Computed values

* cubic TaRu₃ in Pm3̄m, no. 221: PBEsol theoretical density 14.04 g cm⁻³, mean NN distance 2.726 Å, a-axis length 3.855 Å, ⟨d_NN⟩ (Ta site, 12-fold coordination) 2.726 Å
* cubic Li₃La in Fm3̄m, no. 225: PBE frequency of the lowest Γ-point optical mode (negative values denote imaginary frequencies) 185.1 cm^-1